| Compound | System | Method | Remark | Log10 of the uptake rate on Ru(0001) over that on SiOCH (150 °C) | Log10 of the uptake rate on Ru(0001) over that on SiOCH (250 °C) | Log10 of the uptake rate on Ru(0001) over that on SiOCH (350 °C) |
|---|---|---|---|---|---|---|
| pristine Ru(0001) against a methylated amorphous SiO2 model of SiOCH bearing 2.8 Si-CH3 and 1.4 OH groups per nm² | initial uptake of RuO4 after the inhibitor thiophene (100 Pa; a layer with a one-molecule gap in each cell wherever it stays), precursor at 10 Pa | transition-state theory on r2SCAN+rVV10 (no better than guessing on published processes) | this method missed its lab check on sticking probabilities; first steps on ideal surfaces, not a film's selectivity; one patch of a glass that a learned potential made; the slab may have a lower form; this approach missed its lab check on selectivity; uptake on Ru(0001) may be too high; uptake on SiOCH may be too low | 13.2 | 11.5 | 10.2 |